crystal	space group	functional	remark	formation energy referenced to the P4/mmm phases of Ba2CoNaN and Ca2CoNaN [meV/atom]
Ba3CaCo2Na2N2	Fmmm	SevenNet-0 (machine-learned potential)	doubtful: the cell and its end members may not have kept one structure	23.15
BaCaCoNaN	Imma, orthorhombic	SevenNet-0 (machine-learned potential)	doubtful: the cell and its end members may not have kept one structure	31.29